DFT results

Q: What does DFT-r2SCAN give for ScNb2Mn3 (space group P4/mmm, tetragonal) (remark: doubtful: the run may have ended in a false, metastable or unconverged electronic or spin state)?
A: The unit-cell edge length a is 3.107 Å, the unit-cell edge length c is 9.435 Å, the theoretical density is 7.214 g/cm³, the mean nearest-neighbour distance is 2.633 Å, the shortest bond length from Nb to its first coordination sphere is 2.560 Å and the longest center-to-vertex distance in the Nb coordination polyhedron is 2.741 Å.

Q: What does B1WC give for wurtzite AlN (space group P63mc)?
A: The computed E_gap is 5.5 eV.
In experiments on AlN (P63mc), the band gap is 6.2 eV (2H, direct).

Q: What does CHGNet 0.3.0 (machine-learned potential) give for TaSi (space group Cmcm, orthorhombic) (remark: without LO-TO splitting)?
A: The highest Γ-point phonon frequency is 343 cm⁻¹.

Task: estimate the DFT-HSE06 result for Ba2Rh2Ga (space group R-3m).
Answer: E_f -0.6 eV/atom

Task: estimate the DFT-PBEsol result for SnZn3SSe3 (space group P3m1, trigonal) (remark: doubtful: the gap is so narrow that the bands may be inverted).
Answer: electron effective mass m* 0.66 m_e

Q: What does DFT-r2SCAN give for CsRbAuBi (space group Ama2)?
A: The E_f is -0.5 eV/atom.

Q: What does DFT-PBEsol give for TiIrCu4 (space group F-43m, cubic)?
A: The lowest zone-center optical phonon frequency (negative if imaginary) is 89.55 cm⁻¹, the λ is 0.367 and the electronic MFP λe (T = 300 K) is 3.323 nm.

Q: What does DFT-PBEsol give for Sr2IrH5 (space group I4mm, tetragonal) ([001] axis strained uniaxially by +1.2%)?
A: The E_strained − E_unstrained is 0.372 meV per atom and the applied uniaxial stress (σ > 0 for tension) is 0.993 GPa.

Q: What does DFT-PBEsol give for CaY2Pt3 (space group P4/mmm, tetragonal) (remark: without LO-TO splitting)?
A: The highest Γ-point phonon frequency is 215 cm⁻¹.

Task: estimate the DFT-r2SCAN result for In2GeTe (space group I-42d, tetragonal) (-0.8% isotropic strain within the (001) plane).
Answer: unit-cell edge length a 6.343 Å, unit-cell edge length c 12.92 Å, theoretical density 5.491 g/cm³, mean nearest-neighbour distance 2.693 Å, shortest bond length from In to its first coordination sphere 2.612 Å and longest center-to-vertex distance in the In coordination polyhedron 2.935 Å

Q: What does DFT-r2SCAN give for NbMo2VSi4 (space group Pmm2, orthorhombic)?
A: The theoretical density is 6.337 g/cm³, the mean nearest-neighbour distance is 2.524 Å, the unit-cell edge length a is 3.167 Å, the lattice parameter b is 7.439 Å, the unit-cell edge length c is 4.984 Å and the ⟨dNN⟩ (Nb site, 12-fold coordination) is 2.811 Å.

Q: What does PET-OMat-S (machine-learned potential) give for NiZrF6 (space group Fm-3m) (+1.5% biaxial strain in the (001) plane)?
A: The average volume per atom is 17 Å3/atom.

Q: What does MACE-MPA-0 (machine-learned potential) give for In5Sn (space group Cmmm, orthorhombic) (remark: doubtful: it relaxed to a cell whose proportions differ from the given one's by over 8%)?
A: The VRH shear modulus G is 3.65 GPa, the aggregate Young's modulus Y (VRH) is 10.54 GPa, the Hill-averaged Poisson ratio is 0.444, the aggregate compressional wave velocity VP is 2.271 km s⁻¹, the S-wave velocity of the polycrystalline material is 0.721 km s⁻¹ and the Debye temperature derived from elastic moduli is 81.18 K.

Q: What does DFT-PBEsol give for TaNb2Pd3 (space group P4/mmm, tetragonal)?
A: The theoretical density is 12.04 g/cm³, the mean nearest-neighbour distance is 2.784 Å, the unit-cell edge length a is 2.784 Å, the unit-cell edge length c is 12.20 Å and the ⟨dNN⟩ (Pd site, 12-fold coordination) is 2.815 Å.

Task: estimate the PBEsol+SOC result for CsRb2MnO4 (space group I-4).
Answer: maximum spin magnetic moment on a single atom 1.569 Bohr magnetons and maximum absolute m_orb over all atomic sites 0.034 Bohr magnetons

Task: estimate the HISS+SOC result for LiPd2Sn (space group Fm-3m, cubic).
Answer: density of states within about 0.2 eV of the Fermi energy 0.301 states/eV per atom and mean Fermi speed 11.46 10⁵ m/s

Task: estimate the r2SCAN-L result for CdHgS2 (space group I-42d) (+1.5% biaxial strain in the (100) plane, other dimensions held).
Answer: E_strained − E_unstrained 3.539 meV per atom and mean in-plane normal stress in the tension-positive convention 1.660 GPa

Task: estimate the PET-OMat-S (machine-learned potential) result for SrCaSb4 (space group P-1, triclinic) (+1% isotropic strain within the (001) plane).
Answer: lowest zone-center optical phonon frequency (negative if imaginary) 35.47 cm⁻¹

Task: estimate the DFT-HSE06 result for RbSrSbCl6 (space group P312, trigonal) (at the lattice parameters of RbCaSbCl6).
Answer: computed E_gap 4.4 eV

Task: estimate the r2SCAN+D3(BJ)-ATM result for Pt4Hg (space group R-3m, rhombohedral).
Answer: average volume per atom 16 Å3/atom

Q: What does DFT-HSE06 give for Mg3Pt2PdGa3 (space group P-62m)?
A: The computed E_gap is 0.0 eV.

Task: estimate the DFT-PBEsol result for AgAlSiSe4 (space group I-4, tetragonal).
Answer: Debye temperature derived from elastic moduli 220.2 K

Task: estimate the DFT-r2SCAN result for NiPdAu2In8 (space group I4/mmm, tetragonal).
Answer: average volume per atom 22 Å3/atom

Task: estimate the PET-OMat-S (machine-learned potential) result for LaIr (space group R-3m, rhombohedral) (remark: without LO-TO splitting).
Answer: highest Γ-point phonon frequency 206 cm⁻¹

Q: What does PET-OMat-S (machine-learned potential) give for Ti2NbTa3N6 (space group R3)?
A: The elastic stiffness constant C44 is 167.9 GPa, the Hill-averaged Poisson ratio is 0.276, the aggregate compressional wave velocity VP is 6.801 km s⁻¹, the S-wave velocity of the polycrystalline material is 3.782 km s⁻¹ and the Debye temperature derived from elastic moduli is 569.4 K.

Q: What does OFR2 give for CuSi2 (space group Fm-3m, cubic)?
A: The density of states within about 0.2 eV of the Fermi energy is 0.349 states/eV per atom and the mean Fermi speed is 11.04 10⁵ m/s.

Task: estimate the BEEF-vdW result for InGa2Al2P3Sb2 (space group Cm, monoclinic).
Answer: E_f -0.3 eV/atom

Task: estimate the DFT-HSE06 result for Na2CrSnI6 (space group R3, rhombohedral).
Answer: total magnetic moment per atom 0.4 μ_B/atom

Q: What does DFT-HSE06 give for Y4N2BrCl5 (space group Cm, monoclinic)?
A: The computed E_gap is 3.2 eV.

Task: estimate the PBEsol+DMFT result for YCo2SiAs (space group I4mm, tetragonal) (at the lattice parameters of YCo2SiP).
Answer: maximum PM-phase persistent d-shell moment 0.288 Bohr magnetons, largest equal-time local magnetic moment of any d shell 1.373 Bohr magnetons and QP mass enhancement 1.497

Task: estimate the DFT-r2SCAN result for Zn3CdSSeTe2 (space group Cm, monoclinic).
Answer: directionally averaged hole effective mass (harmonic mean) 0.261 m_e, highest phonon frequency at q = 0 for the cell used in the calculation 280.3 cm⁻¹ and ΔE_mix vs. I-42m Cd4SSeTe2 and I-42m Zn4SSeTe2 6.716 meV per atom

Q: What does DFT-r2SCAN give for delafossite AgAlO2 (space group R-3m) (-0.75% uniaxial strain along [1-100])?
A: The computed lowest direct bandgap is 3.336 eV.